Compound	System	Functional	Remark	EB(O 1s) (adsorbate-free surface E_vac = 0, calibrated to one experimental line) [eV]	XPS chemical shift of O 1s from the substrate component [eV]	Initial-state contribution to the O 1s core-level shift relative to the substrate peak [eV]	O 1s XPS shift due to final-state effects, measured from the substrate's own peak [eV]
α-cristobalite SiO2(101) with 4.9 single silanols per nm²	surface O atom (bonded to Si, and to Zn of the adsorbate; 0.3 Å below the adsorbate-free surface's top heavy atom) beside the adsorbed product of the step Zn-O-H* + HfCl4 → Zn-O-HfCl3* + HCl (earlier: ZnMe2 binds at O-H and loses Me as CH4, then H2O replaces the grafted group's Me with OH, releasing CH4), coverage 0.61 per nm²	r2SCAN ΔSCF on r2SCAN+rVV10 geometries	its lab check passed, but had no case like this; the product may have lower forms	536.45	-1.52	-1.12	-0.40